Relaxed structures from a DFT study of these cases:
- an N dangling bond (backed by two Si and one Ga) with added F near the interface of Si3N4 on the polar faces of GaN
- an N dangling bond (backed by two Si and one Ga) near the interface of Si3N4 on the polar faces of GaN

They can include metastable forms and reference structures, such as a clean host or a free molecule. Learned potentials proposed many of the starting structures, and made any amorphous part.

A periodic cell (FGa75H20N146Si50, net moment 2 μB), relaxed in r2SCAN:
292
Lattice="11.4786 0 0 -0.4415 11.4701 0 -0.2932 -0.2245 23.9293" pbc="T T T"
H 7.234 10.285 0.027
N 10.153 1.252 0.438
N 0.026 6.644 0.555
N 9.175 4.428 0.688
N 1.677 0.442 0.842
N 6.982 1.977 0.802
N 3.832 2.728 0.846
N 0.755 3.58 0.842
N 6.122 4.993 0.779
N 2.158 8.865 0.838
N 10.529 9.646 0.789
N 4.293 11.101 0.782
N 3.048 5.785 0.875
N 8.292 7.365 0.936
N 5.254 8.088 0.904
N 7.406 10.411 1.014
Ga 8.73 2.511 1.247
Ga 9.221 10.985 1.313
Ga 6.521 0.282 1.449
Ga 0.393 1.689 1.358
Ga 5.683 3.181 1.419
Ga 10.941 4.886 1.427
Ga 4.741 6.271 1.43
Ga 1.775 7.037 1.378
Ga 10.124 7.849 1.356
Ga 0.831 10.192 1.39
Ga 3.363 0.912 1.457
Ga 2.574 4.095 1.476
Ga 7.836 5.571 1.474
Ga 3.906 9.349 1.496
Ga 6.988 8.623 1.571
N 0.341 1.739 3.338
N 8.782 2.505 3.269
N 10.952 4.83 3.347
N 10.091 7.843 3.318
N 9.204 10.936 3.298
N 6.518 0.195 3.404
N 3.459 0.946 3.409
N 5.639 3.259 3.379
N 2.556 4 3.416
N 7.86 5.548 3.393
N 4.799 6.315 3.398
N 1.678 7.086 3.363
N 3.895 9.363 3.417
N 0.8 10.12 3.365
N 6.987 8.61 3.474
Ga 1.666 0.447 3.991
Ga 10.075 1.234 3.992
Ga 6.999 1.993 3.965
Ga 3.886 2.731 4.037
Ga 0.787 3.505 4.002
Ga 9.196 4.263 3.99
Ga 6.087 5.027 4.033
Ga 3.009 5.802 3.996
Ga -0.067 6.598 4.027
Ga 8.337 7.332 4.029
Ga 2.107 8.858 4.029
Ga 10.514 9.643 3.978
Ga 7.44 10.426 4.013
Ga 5.212 8.081 4.069
Ga 4.329 11.155 4.062
N 6.987 1.972 5.937
N 9.194 4.259 5.94
N 10.506 9.628 5.938
N 1.667 0.439 5.965
N 10.069 1.209 5.956
N 3.882 2.729 5.989
N 0.788 3.494 5.957
N 6.095 5.021 5.974
N 3.002 5.787 5.96
N -0.085 6.565 5.974
N 8.325 7.329 5.969
N 5.205 8.081 6.004
N 2.113 8.855 5.979
N 7.431 10.4 5.967
N 4.322 11.146 6.007
Ga 6.538 0.196 6.611
Ga 3.424 0.95 6.628
Ga 0.354 1.714 6.624
Ga 8.741 2.477 6.596
Ga 5.656 3.229 6.6
Ga 2.551 4.005 6.612
Ga 10.959 4.769 6.6
Ga 7.866 5.536 6.576
Ga 4.761 6.284 6.615
Ga 1.693 7.064 6.608
Ga 10.085 7.859 6.614
Ga 6.984 8.609 6.586
Ga 3.875 9.358 6.623
Ga 0.786 10.128 6.62
Ga 9.196 10.895 6.612
N 8.73 2.473 8.547
N 5.65 3.217 8.55
N 10.969 4.755 8.55
N 7.86 5.538 8.513
N 6.972 8.598 8.53
N 6.519 0.172 8.577
N 3.415 0.946 8.587
N 0.355 1.696 8.591
N 2.542 3.985 8.572
N 4.757 6.264 8.565
N 1.698 7.049 8.553
N 10.09 7.867 8.567
N 3.869 9.337 8.566
N 0.788 10.104 8.588
N 9.192 10.879 8.569
Ga 9.185 4.272 9.148
Ga 8.311 7.324 9.132
Ga 10.056 1.199 9.207
Ga 6.968 1.956 9.213
Ga 3.882 2.735 9.211
Ga 6.107 4.998 9.168
Ga 2.987 5.755 9.226
Ga -0.073 6.554 9.156
Ga 5.209 8.058 9.154
Ga 2.111 8.822 9.227
Ga 7.424 10.37 9.192
Ga 4.287 11.123 9.19
Ga 1.661 0.403 9.264
Ga 0.795 3.47 9.263
Ga 10.514 9.646 9.288
N 10.024 1.207 11.131
N 9.179 4.308 11.072
N 6.119 4.977 11.115
N -0.071 6.567 11.08
N 8.324 7.34 11.05
N 5.216 8.022 11.093
N 7.411 10.354 11.148
N 4.225 11.085 11.144
N 1.662 0.342 11.227
N 6.96 1.931 11.185
N 3.902 2.748 11.166
N 2.977 5.716 11.187
N 2.128 8.768 11.185
N 0.775 3.453 11.258
N 10.512 9.686 11.333
Ga 6.457 0.108 11.722
Ga 8.752 2.529 11.717
Ga 10.947 4.797 11.721
Ga 7.851 5.585 11.725
Ga 4.766 6.221 11.718
Ga 10.081 7.834 11.714
Ga 6.978 8.558 11.71
Ga 3.405 0.985 11.781
Ga 5.661 3.22 11.812
Ga 1.664 6.987 11.823
Ga 3.905 9.261 11.767
Ga 0.323 1.629 11.938
Ga 9.096 10.981 11.893
Ga 2.541 3.936 11.956
Ga 0.889 10.035 11.976
F 2.272 2.039 13.114
H -0.047 1.256 13.418
N 5.684 11.242 13.529
H 4.217 1.168 13.572
N 8.907 2.934 13.564
N 10.741 5.175 13.632
N 8.026 5.719 13.647
N 4.91 6.116 13.631
N 10.018 7.646 13.624
N 6.974 8.227 13.599
N 5.553 3.233 13.845
N 1.452 7.006 13.768
N 4.04 8.669 13.761
N 9.026 -0.032 13.933
N 2.856 4.291 13.947
N 1.499 9.691 13.929
H 6.519 3.483 14.086
Si 9.133 4.536 14.107
H 4.248 9.614 14.122
Si 8.367 7.342 14.168
Si 5.471 7.61 14.215
Si -0.161 6.707 14.322
H 1.931 1.227 14.44
Si 5.51 1.169 14.45
Si 4.568 4.656 14.421
Si 2.383 8.277 14.486
H 9.374 11.03 14.491
Si 6.974 11.114 14.609
Si 8.76 1.698 14.721
N 7.158 1.332 15.171
Si 0.933 10.553 15.218
N 1.856 0.717 15.329
Si 2.025 3.736 15.455
N 0.526 2.907 15.608
N 10.761 10.913 15.588
N 9.135 4.375 15.784
N 8.488 7.87 15.843
N 4.733 0.381 15.935
N 3.406 2.723 15.858
N 5.686 7.651 15.927
N 9.864 1.82 16.02
N -0.373 6.798 16.046
N 6.637 10.16 15.961
Si 0.017 1.184 16.07
N 4.706 4.869 16.129
N 2.776 8.045 16.189
Si 3.213 1.117 16.329
Si 10.461 3.425 16.28
H 9.041 5.218 16.334
N 1.876 5.186 16.444
Si 7.051 8.578 16.458
Si 9.839 7.663 16.899
Si 4.359 7.933 16.923
N 1.287 10.121 16.88
Si 5.326 10.839 16.948
H 6.386 2.024 17.007
Si 4.569 3.378 17
Si 3.402 5.398 17.216
Si 0.434 5.738 17.208
Si -0.393 10.441 17.232
N 4.248 9.574 17.543
Si 2.488 9.205 17.594
N 5.708 2.359 17.7
N 10.944 4.28 17.671
N 2.629 1.341 17.916
H 6.803 6.114 17.862
N 10.33 9.066 17.85
N -0.094 0.519 17.95
N 9.393 6.546 18.109
N 4.023 6.703 18.112
N 6.878 0.137 18.18
N 3.494 3.999 18.198
N 7.11 8.785 18.168
H 2.034 0.62 18.298
H 8.736 2.197 18.646
N 0.593 6.784 18.604
Si 7.93 6.071 18.808
Si 2.669 2.73 18.939
Si 7.414 10.393 18.88
Si 10.015 3.947 19.117
Si 5.944 1.3 19.151
N 9.592 2.272 19.191
N 2.101 8.883 19.327
Si 10.39 0.778 19.375
N 8.334 4.505 19.352
Si 10.56 6.569 19.399
N 9.022 10.745 19.459
Si 10.15 9.371 19.586
Si 6.513 8.168 19.735
Si 4.268 6.314 19.835
Si 1.599 7.306 19.95
N 4.995 -0.026 19.952
N 1.293 3.061 19.954
N 3.805 2.331 20.133
N 10.916 5.035 20.117
N 5.413 4.943 20.176
N 2.557 5.895 20.282
N 7.505 6.912 20.278
N 9.903 7.86 20.303
N 4.9 7.964 20.264
N 6.67 9.797 20.32
N 6.396 2.525 20.355
Si 7.098 4.098 20.444
N 2.156 0.36 20.506
Si 1.121 4.688 20.622
N -0.011 9.943 20.574
Si 1.725 10.106 20.572
Si 3.788 0.77 20.804
Si 4.888 3.401 20.759
Si 4.791 9.778 20.799
N 10.996 0.983 21.127
Si 1.134 1.632 21.054
H -0.382 10.753 21.089
Si 8.711 7.445 21.477
H 0.156 8.273 21.531
N 0.698 7.41 21.573
N 3.146 9.913 21.664
Si 7.269 10.144 21.924
N 8.361 0.335 22.134
N 7.356 4.342 22.183
N 0.779 4.862 22.335
N 8.22 8.806 22.343
N 4.515 3.662 22.421
N 9.546 6.08 22.369
N 5.535 10.181 22.401
H 7.559 0.881 22.473
N 4.085 0.965 22.481
Si 9.806 1.298 22.485
N 1.678 2.334 22.538
N 10.12 3.075 22.523
H 5.482 6.145 22.587
Si -0.163 6.269 22.659
Si 8.965 4.439 22.841
Si 0.381 3.382 23.049
Si 5.78 4.746 22.961
Si 4.052 10.85 22.961
Si 3.427 2.429 23.053
H 1.918 8.633 23.745
H 10.156 9.403 23.698
H 5.001 7.91 23.814
H 7.944 7.283 23.854

A periodic cell (FGa75H20N146Si50, charge +1, net moment 1 μB), relaxed in HSE06:
292
Lattice="11.4786 0 0 -0.4415 11.4701 0 -0.2932 -0.2245 23.9293" pbc="T T T"
H 7.239 10.285 0.023
N 10.162 1.236 0.44
N 0.03 6.632 0.542
N 9.184 4.409 0.686
N 6.993 1.966 0.813
N 3.839 2.716 0.839
N 0.763 3.568 0.835
N 6.129 4.982 0.768
N 2.166 8.858 0.835
N 10.537 9.636 0.787
N 4.303 11.091 0.776
N 1.686 0.433 0.855
N 3.055 5.777 0.886
N 8.303 7.357 0.932
N 5.264 8.079 0.9
N 7.415 10.401 1.009
Ga 8.738 2.5 1.249
Ga 9.229 10.971 1.311
Ga 6.53 0.27 1.447
Ga 0.403 1.681 1.356
Ga 5.691 3.172 1.41
Ga 10.951 4.876 1.416
Ga 4.751 6.263 1.42
Ga 1.781 7.031 1.367
Ga 10.132 7.841 1.35
Ga 0.84 10.182 1.388
Ga 3.375 0.902 1.452
Ga 2.582 4.084 1.468
Ga 7.844 5.562 1.46
Ga 3.916 9.339 1.491
Ga 6.998 8.614 1.564
N 0.352 1.738 3.335
N 8.795 2.501 3.268
N 10.965 4.829 3.338
N 10.103 7.842 3.313
N 9.216 10.933 3.293
N 6.531 0.19 3.401
N 3.475 0.943 3.403
N 5.652 3.257 3.371
N 2.568 3.996 3.411
N 7.872 5.545 3.381
N 4.814 6.313 3.39
N 1.689 7.086 3.354
N 3.908 9.36 3.412
N 0.812 10.117 3.361
N 6.999 8.608 3.468
Ga 1.681 0.445 3.975
Ga 10.088 1.231 3.981
Ga 7.01 1.99 3.95
Ga 3.9 2.728 4.024
Ga 0.799 3.504 3.992
Ga 9.208 4.262 3.975
Ga 6.099 5.024 4.019
Ga 3.022 5.802 3.974
Ga -0.055 6.598 4.012
Ga 8.348 7.33 4.013
Ga 2.12 8.858 4.017
Ga 10.527 9.643 3.969
Ga 7.454 10.422 4.004
Ga 5.226 8.078 4.058
Ga 4.342 11.151 4.052
N 10.087 1.211 5.946
N 7.002 1.976 5.928
N 9.208 4.264 5.931
N 3.02 5.796 5.944
N 10.525 9.639 5.932
N 1.686 0.445 5.952
N 3.901 2.731 5.978
N 0.804 3.501 5.952
N 6.108 5.022 5.964
N -0.069 6.575 5.962
N 8.338 7.335 5.957
N 5.223 8.084 5.995
N 2.128 8.865 5.969
N 7.45 10.403 5.959
N 4.34 11.148 5.999
Ga 6.556 0.197 6.591
Ga 3.442 0.952 6.61
Ga 0.374 1.714 6.6
Ga 8.758 2.478 6.569
Ga 5.671 3.232 6.585
Ga 2.577 4.014 6.582
Ga 10.972 4.781 6.574
Ga 7.877 5.545 6.553
Ga 4.778 6.288 6.596
Ga 1.712 7.075 6.582
Ga 10.097 7.871 6.588
Ga 6.999 8.614 6.572
Ga 3.891 9.36 6.607
Ga 0.806 10.14 6.608
Ga 9.211 10.9 6.601
N 8.752 2.474 8.527
N 5.665 3.223 8.547
N 2.579 4.005 8.548
N 10.979 4.782 8.534
N 7.868 5.554 8.495
N 1.72 7.072 8.533
N 10.101 7.894 8.542
N 6.991 8.61 8.522
N 6.544 0.178 8.56
N 3.442 0.949 8.574
N 0.381 1.701 8.573
N 4.779 6.271 8.555
N 3.89 9.34 8.552
N 0.814 10.132 8.586
N 9.209 10.893 8.566
Ga 9.184 4.278 9.09
Ga -0.056 6.6 9.106
Ga 8.331 7.34 9.112
Ga 5.23 8.066 9.136
Ga 10.082 1.209 9.181
Ga 6.99 1.959 9.177
Ga 3.895 2.73 9.193
Ga 0.825 3.488 9.177
Ga 6.123 5.005 9.153
Ga 3.006 5.782 9.193
Ga 2.131 8.846 9.211
Ga 7.44 10.379 9.18
Ga 4.317 11.124 9.166
Ga 1.7 0.425 9.269
Ga 10.542 9.667 9.27
N 9.169 4.308 11.022
N -0.061 6.635 11.036
N 8.344 7.355 11.035
N 10.06 1.223 11.129
N 6.139 4.969 11.12
N 5.24 8.018 11.082
N 4.278 11.069 11.108
N 6.987 1.941 11.156
N 3.892 2.732 11.17
N 0.809 3.51 11.156
N 2.995 5.772 11.174
N 2.142 8.812 11.176
N 7.428 10.369 11.157
N 1.71 0.413 11.259
N 10.553 9.726 11.308
Ga 10.926 4.86 11.505
Ga 6.476 0.131 11.706
Ga 8.771 2.537 11.688
Ga 7.879 5.603 11.709
Ga 4.796 6.228 11.71
Ga 10.085 7.888 11.722
Ga 6.995 8.561 11.699
Ga 3.927 9.259 11.738
Ga 0.346 1.708 11.829
Ga 5.666 3.2 11.753
Ga 2.578 4.003 11.832
Ga 1.661 7.042 11.814
Ga 3.486 0.927 11.851
Ga 9.128 10.978 11.855
Ga 0.924 10.088 11.997
H 3.761 1.103 13.434
H 0.242 1.614 13.384
N 6.117 -0.021 13.542
N 8.962 2.917 13.548
N 10.752 5.284 13.522
F 0.509 4.52 13.552
N 8.153 5.75 13.626
N 4.979 6.066 13.626
N 9.991 7.837 13.63
N 6.975 8.224 13.589
N 4.059 8.653 13.741
N 1.408 7.106 13.751
N 9.038 -0.031 13.936
N 5.592 3.113 13.887
N 2.984 4.186 13.881
N 1.56 9.779 13.953
H 6.577 3.344 14.067
Si 9.163 4.51 14.106
H 4.273 9.589 14.116
Si 8.407 7.403 14.161
Si 5.485 7.59 14.206
Si -0.217 6.9 14.291
Si 4.641 4.616 14.427
Si 2.392 8.326 14.488
H 9.342 10.956 14.492
Si 5.636 1.304 14.574
H 0.465 2.63 14.617
Si 6.973 11.153 14.614
Si 8.852 1.676 14.713
N 7.268 1.352 15.271
Si 0.909 10.573 15.251
Si 2.124 3.906 15.416
N 1.585 0.768 15.471
N 0.589 3.199 15.454
N 10.693 10.682 15.666
N 3.386 2.772 15.828
N 9.197 4.312 15.77
N 4.68 0.481 15.891
N 10.061 1.807 15.934
N 5.692 7.639 15.912
N 8.466 7.851 15.861
N 6.589 10.163 15.925
N -0.396 6.802 16.025
N 4.743 4.84 16.133
Si 3.055 1.173 16.249
N 2.81 8.034 16.176
Si -0.045 0.856 16.255
Si 10.569 3.425 16.264
H 9.047 5.127 16.349
N 1.948 5.284 16.441
Si 7.036 8.581 16.448
Si 9.799 7.604 16.917
Si 4.38 7.942 16.91
N 1.281 10.014 16.894
Si 5.286 10.871 16.922
Si 4.566 3.353 17.012
H 6.431 2.048 17.069
Si 3.46 5.414 17.236
Si 0.464 5.768 17.185
Si -0.369 10.234 17.291
N 4.242 9.592 17.513
Si 2.507 9.167 17.606
N 5.703 2.35 17.72
N 11.031 4.256 17.656
N 2.609 1.383 17.889
H 6.816 6.059 17.856
N 10.296 8.946 17.931
N -0.111 0.354 17.992
N 9.4 6.459 18.109
N 4.077 6.716 18.118
N 6.848 0.126 18.17
N 3.498 3.999 18.194
N 7.085 8.776 18.156
H 2.023 0.65 18.265
N 0.598 6.771 18.6
H 8.716 2.173 18.764
Si 7.933 6.01 18.815
Si 2.681 2.726 18.946
Si 7.378 10.374 18.877
N 9.662 2.234 19.123
Si 10.058 3.917 19.095
Si 5.907 1.28 19.165
N 2.12 8.855 19.336
Si 10.383 0.709 19.41
N 8.36 4.448 19.363
Si 10.568 6.537 19.4
N 8.99 10.7 19.481
Si 10.114 9.321 19.637
Si 6.511 8.141 19.729
Si 4.286 6.297 19.847
Si 1.606 7.28 19.948
N 4.988 -0.063 19.953
N 1.315 3.045 19.967
N 3.841 2.29 20.103
N 10.94 5.006 20.105
N 5.426 4.912 20.178
N 2.57 5.874 20.268
N 7.5 6.874 20.262
N 9.894 7.803 20.328
N 4.903 7.942 20.279
N 6.654 9.77 20.317
N 6.409 2.492 20.363
N 2.149 0.337 20.485
Si 7.112 4.062 20.453
Si 1.137 4.672 20.625
N -0.017 9.908 20.579
Si 1.726 10.08 20.569
Si 3.781 0.733 20.802
Si 4.903 3.369 20.762
Si 4.79 9.753 20.805
N 11 0.947 21.133
Si 1.138 1.61 21.053
H -0.374 10.72 21.096
Si 8.694 7.391 21.482
H 0.156 8.235 21.507
N 0.698 7.373 21.552
N 3.145 9.906 21.661
Si 7.267 10.11 21.92
N 8.374 0.295 22.145
N 7.362 4.314 22.184
N 0.785 4.838 22.332
N 8.2 8.759 22.331
N 4.516 3.637 22.414
N 9.545 6.039 22.366
N 5.535 10.162 22.398
H 7.573 0.838 22.484
N 4.077 0.946 22.473
Si 9.812 1.267 22.504
N 1.68 2.31 22.536
N 10.125 3.043 22.522
H 5.481 6.12 22.57
Si -0.166 6.24 22.649
Si 8.971 4.405 22.844
Si 5.783 4.724 22.95
Si 3.428 2.41 23.049
Si 0.382 3.358 23.044
Si 4.056 10.837 22.958
H 1.929 8.632 23.744
H 10.172 9.394 23.698
H 5.012 7.904 23.812
H 7.957 7.287 23.853

A periodic cell (FGa75H20N146Si50), relaxed in HSE06:
292
Lattice="11.4786 0 0 -0.4415 11.4701 0 -0.2932 -0.2245 23.9293" pbc="T T T"
H 7.232 10.293 0.024
N 10.156 1.244 0.445
N 0.027 6.636 0.541
N 9.18 4.421 0.683
N 6.988 1.97 0.822
N 3.836 2.718 0.84
N 0.759 3.572 0.836
N 6.125 4.986 0.771
N 2.159 8.859 0.839
N 10.53 9.64 0.793
N 4.3 11.089 0.773
N 1.68 0.435 0.859
N 3.05 5.778 0.893
N 8.298 7.361 0.931
N 5.258 8.08 0.904
N 7.409 10.405 1.01
Ga 8.733 2.507 1.25
Ga 9.222 10.976 1.317
Ga 3.371 0.903 1.45
Ga 0.398 1.686 1.359
Ga 5.685 3.177 1.413
Ga 10.947 4.88 1.415
Ga 4.746 6.263 1.425
Ga 1.773 7.031 1.372
Ga 10.128 7.842 1.352
Ga 0.832 10.185 1.393
Ga 6.524 0.273 1.451
Ga 2.577 4.083 1.471
Ga 7.839 5.566 1.464
Ga 3.909 9.34 1.494
Ga 6.992 8.617 1.565
N 0.343 1.735 3.338
N 8.787 2.5 3.272
N 10.956 4.826 3.339
N 10.094 7.839 3.317
N 9.207 10.932 3.299
N 6.521 0.188 3.405
N 3.465 0.939 3.404
N 5.641 3.254 3.375
N 2.558 3.991 3.413
N 7.863 5.543 3.385
N 4.804 6.309 3.393
N 1.678 7.083 3.358
N 3.897 9.357 3.415
N 0.802 10.116 3.367
N 6.99 8.606 3.468
Ga 1.671 0.444 3.985
Ga 10.079 1.23 3.992
Ga 7.001 1.989 3.957
Ga 3.889 2.724 4.031
Ga 0.789 3.501 3.999
Ga 9.199 4.26 3.984
Ga 6.089 5.021 4.026
Ga 3.011 5.797 3.981
Ga -0.065 6.593 4.02
Ga 8.338 7.327 4.02
Ga 2.108 8.854 4.024
Ga 10.517 9.64 3.978
Ga 7.444 10.42 4.01
Ga 5.216 8.075 4.061
Ga 4.332 11.149 4.06
N 6.99 1.969 5.932
N 9.196 4.257 5.938
N 3.004 5.785 5.948
N 10.511 9.632 5.939
N 1.672 0.439 5.962
N 10.076 1.206 5.957
N 3.885 2.723 5.982
N 0.79 3.491 5.956
N 6.095 5.014 5.968
N -0.084 6.564 5.968
N 8.324 7.327 5.962
N 5.209 8.075 5.996
N 2.112 8.856 5.974
N 7.438 10.396 5.963
N 4.326 11.141 6.005
Ga 6.544 0.191 6.601
Ga 3.428 0.946 6.628
Ga 0.362 1.71 6.625
Ga 8.745 2.471 6.587
Ga 5.656 3.223 6.595
Ga 2.558 4.004 6.598
Ga 10.96 4.768 6.592
Ga 7.863 5.534 6.565
Ga 4.762 6.279 6.605
Ga 1.697 7.064 6.595
Ga 10.084 7.861 6.599
Ga 6.984 8.607 6.581
Ga 3.877 9.35 6.613
Ga 0.792 10.133 6.622
Ga 9.198 10.895 6.614
N 8.736 2.464 8.542
N 5.644 3.208 8.548
N 10.966 4.761 8.547
N 7.851 5.538 8.503
N 1.699 7.054 8.539
N 10.083 7.879 8.549
N 6.97 8.6 8.526
N 6.531 0.167 8.564
N 3.426 0.937 8.587
N 0.368 1.695 8.599
N 2.552 3.987 8.554
N 4.757 6.255 8.554
N 3.871 9.323 8.552
N 0.796 10.119 8.596
N 9.193 10.886 8.576
Ga 9.173 4.268 9.118
Ga -0.076 6.577 9.123
Ga 8.308 7.327 9.118
Ga 5.207 8.046 9.148
Ga 10.067 1.202 9.209
Ga 6.969 1.95 9.196
Ga 3.872 2.728 9.22
Ga 0.813 3.479 9.238
Ga 6.098 4.988 9.162
Ga 2.985 5.757 9.216
Ga 2.113 8.826 9.22
Ga 7.424 10.367 9.195
Ga 4.304 11.105 9.169
Ga 1.684 0.411 9.292
Ga 10.521 9.653 9.281
N 9.156 4.301 11.046
N -0.088 6.605 11.045
N 8.314 7.342 11.033
N 6.106 4.947 11.114
N 5.212 7.991 11.086
N 4.272 11.037 11.104
N 10.045 1.216 11.155
N 6.963 1.927 11.166
N 3.859 2.734 11.175
N 0.787 3.491 11.228
N 2.964 5.73 11.171
N 2.121 8.781 11.176
N 7.414 10.35 11.167
N 1.699 0.383 11.283
N 10.522 9.705 11.312
Ga 10.923 4.832 11.578
Ga 6.463 0.112 11.722
Ga 8.743 2.528 11.714
Ga 7.833 5.589 11.699
Ga 4.753 6.193 11.727
Ga 10.061 7.861 11.714
Ga 6.962 8.543 11.71
Ga 3.495 0.922 11.807
Ga 5.631 3.183 11.791
Ga 1.649 6.999 11.813
Ga 3.904 9.231 11.754
Ga 0.331 1.683 11.895
Ga 9.107 10.972 11.878
Ga 2.536 3.99 11.994
Ga 0.891 10.042 12.003
H 3.903 1.088 13.373
H 0.262 1.552 13.445
N 6.119 -0.06 13.551
N 8.916 2.931 13.569
N 10.731 5.203 13.551
N 8.043 5.737 13.615
N 4.887 6.008 13.632
N 9.973 7.739 13.611
N 6.929 8.19 13.59
N 1.401 7.011 13.741
N 4.015 8.615 13.748
N 5.531 3.092 13.871
N 2.81 4.046 13.913
N 1.414 9.646 13.935
N 9.04 -0.001 13.955
F 0.146 4.189 14.032
H 6.482 3.395 14.101
Si 9.088 4.538 14.082
Si 8.367 7.371 14.148
H 4.238 9.538 14.144
Si 5.442 7.515 14.205
H 2.355 1.126 14.264
Si -0.214 6.832 14.286
Si 4.421 4.539 14.407
Si 2.338 8.262 14.474
H 9.375 11.044 14.501
Si 5.624 1.292 14.568
Si 6.976 11.158 14.629
Si 8.796 1.718 14.756
N 2.209 0.641 15.131
Si 1.018 10.642 15.199
N 7.228 1.358 15.261
Si 2.074 3.593 15.451
N -0.613 11.033 15.636
N 9.27 4.421 15.732
N 8.475 7.846 15.84
N 0.613 2.703 15.873
N 3.502 2.678 15.94
N 5.678 7.625 15.912
N 6.658 10.149 15.942
N 4.849 0.424 15.971
N -0.379 6.806 16.018
N 9.801 1.865 16.12
N 4.669 4.846 16.11
N 2.761 8.039 16.179
Si 3.291 1.08 16.344
Si -0.126 1.173 16.331
Si 10.523 3.423 16.308
H 9.17 5.255 16.292
N 1.853 5.111 16.42
Si 7.04 8.556 16.439
Si 9.835 7.658 16.887
Si 4.351 7.903 16.901
N 1.354 10.174 16.875
Si 5.373 10.827 16.955
H 6.435 2.045 17.058
Si 4.597 3.38 17.051
Si 3.367 5.362 17.188
Si 0.444 5.734 17.177
Si -0.311 10.422 17.251
N 4.268 9.557 17.509
Si 2.518 9.202 17.579
N 10.932 4.312 17.686
N 5.765 2.387 17.752
N 10.359 9.063 17.828
N 2.647 1.292 17.914
H 6.805 6.101 17.863
N -0.116 0.476 18.024
N 9.396 6.544 18.099
N 3.994 6.678 18.088
N 6.895 0.121 18.196
N 3.499 4.003 18.233
N 7.105 8.774 18.154
H 2.179 0.537 18.382
H 8.774 2.186 18.644
N 0.599 6.778 18.579
Si 7.94 6.059 18.802
Si 2.679 2.703 18.928
Si 7.416 10.366 18.886
Si 10.025 3.942 19.129
Si 5.958 1.295 19.165
N 9.613 2.261 19.214
N 2.112 8.874 19.308
Si 10.373 0.751 19.447
N 8.343 4.495 19.356
Si 10.573 6.556 19.38
N 9.017 10.712 19.481
Si 10.157 9.354 19.569
Si 6.509 8.144 19.718
Si 4.26 6.287 19.805
Si 1.603 7.292 19.925
N 5.01 -0.044 19.953
N 1.303 3.043 19.952
N 3.816 2.304 20.128
N 10.931 5.033 20.12
N 5.418 4.926 20.18
N 4.896 7.941 20.239
N 2.554 5.883 20.274
N 7.511 6.897 20.268
N 9.908 7.847 20.286
N 6.668 9.766 20.318
N 6.406 2.513 20.382
Si 7.097 4.096 20.446
N 2.163 0.343 20.506
N 0.003 9.928 20.549
Si 1.136 4.679 20.612
Si 1.738 10.088 20.559
Si 3.798 0.745 20.804
Si 4.893 3.381 20.758
Si 4.802 9.76 20.79
Si 1.147 1.621 21.053
H -0.368 10.72 21.085
N 11.007 0.96 21.157
N 0.696 7.393 21.544
Si 8.717 7.429 21.461
H 0.146 8.248 21.493
N 3.159 9.906 21.649
Si 7.28 10.118 21.918
N 8.376 0.309 22.139
N 7.361 4.34 22.183
N 0.787 4.847 22.328
N 8.227 8.782 22.337
H 7.564 0.864 22.425
N 4.517 3.646 22.418
N 9.551 6.067 22.357
N 5.544 10.16 22.394
N 4.088 0.949 22.481
Si 9.812 1.283 22.508
N 1.685 2.322 22.537
N 10.123 3.06 22.526
H 5.472 6.131 22.578
Si -0.162 6.252 22.637
Si 8.969 4.43 22.838
Si 5.781 4.735 22.949
Si 3.433 2.416 23.046
Si 0.385 3.37 23.042
Si 4.064 10.836 22.952
H 1.918 8.632 23.749
H 10.157 9.396 23.704
H 7.957 7.285 23.85
H 5.004 7.902 23.816
